Simulation summary

Within RPBE//rev-vdW-DF2, the dissociation of adsorbed SiHF3 into adsorbed SiHF2 and F on Ru(0001) (remark: the path may rise further; it probably has a faster way to split; only an estimate, as no saddle converged; the reactant is unbound in this method, so this means little) is found to have an E_a from the adsorbed reactant of 1.17 eV. Within rev-vdW-DF2, the reaction SiH2Cl* → SiHCl* + H* on Mo(111) (remark: this method missed its lab check; only an estimate, as no saddle converged; a reactant or product has no intact minimum; further bonds break past the saddle) is found to have an E_a from the adsorbed reactant of 0.22 eV. Within rev-vdW-DF2, the reaction CHCHO* → C2H2* + O* on Rh(111) (remark: this method missed its lab check) is found to have an E_a from the adsorbed reactant of 1.25 eV. Within RPBE//rev-vdW-DF2, CH2OH* → CH2* + OH* on the Si-terminated (10-11) surface of hexagonal MoSi2 (remark: the surface itself rearranges) is found to have an E_a from the adsorbed reactant of 0.66 eV. Within r2SCAN+rVV10//rev-vdW-DF2, the reaction N(CH3)2* → CH3NCH2* + H* on Ir(111) (remark: the same calculation in rev-vdW-DF2 missed its lab check) is found to have an E_a from the adsorbed reactant of 0.35 eV.